Computed values

Compound & System & Theory & Remark & Result \\
\hline
CH₃C(C)C(C)CH₃* dissociation into CH₃C(C)CCH₃* and C* on Ru(0001) & - & harmonic transition-state theory on r2SCAN+rVV10//rev-vdW-DF2 & the same calculation in rev-vdW-DF2 missed its lab check on barriers & log10 of the forward rate constant in s⁻¹ at 200 °C 0.0; log10 of the forward rate constant in s⁻¹ at 300 °C 2.3; log10 of the forward rate constant in s⁻¹ at 400 °C 3.9; log10 kb (s⁻¹ per site, unit coverages) at 300 °C 3.2 \\
the reaction acac* + H2O* → Hacac* + OH* on Mo(110) & Hacac: acetylacetone (enol), acac: acetylacetonate & harmonic transition-state theory on RPBE//rev-vdW-DF2 & - & log10 of the site-normalized forward rate constant in s⁻¹ at unit coverages, 200 °C 7.6; log10 of the site-normalized forward rate constant in s⁻¹ at unit coverages, 300 °C 8.1; log10 of the site-normalized forward rate constant in s⁻¹ at unit coverages, 400 °C 8.5; log10 kb (s⁻¹ per site, unit coverages) at 300 °C 10.7 \\